We ran optB88-vdW//rev-vdW-DF2 on the reaction Ru(C6H6)(chd)* → Ru(chd)* + C6H6* on Al-terminated RuAl(100) precovered with 14.9 Al per nm² (1.61 nm² cell, chd: 1,3-cyclohexadiene) (remark: the same calculation in rev-vdW-DF2 missed its lab check on clean surfaces' barriers; the barrier may be too high, as the path starts above the reactants' lowest state; the layer is metastable; DFT didn't follow the whole path; the clean surface's value is doubtful) and found that its difference in gas-referenced transition-state energy between the covered and clean surfaces (covered − clean) is -0.17 eV.